elemental silicon, Sb_Si–Va_Si complex, charge -2, spin 1/2, about D3d symmetry, nucleus: Si with 4 Si at 2.36 Å, 3.84 Å from the atom with the most spin, mean of 6 alike
functional: r²SCAN on HSE06 geometries
remark: probably depends on the cell's size; sensitive to the k-mesh; rough, as it's sensitive to the k-mesh; the isotropic part lacks core polarization
²⁹Si isotropic hf coupling (A_xx + A_yy + A_zz)/3: -5.59 MHz
b(²⁹Si) (A∥ = a + 2b): -0.17 MHz